Computed values

the (100) surface of monoclinic (P21/c) ZrO2, with water at a chemical potential of -1.5 eV from a free molecule's energy at 0 K, lowest termination found by r²SCAN+rVV10 (remark: this method missed its lab check) => surface energy 1.64 J/m²
(112) surface of tetragonal (P42/nmc) Hf0.5Zr0.5O2, indexed on the primitive cell, bare, lowest termination found by r²SCAN+rVV10 (remark: not checked against measurements) => surface energy 1.94 J/m²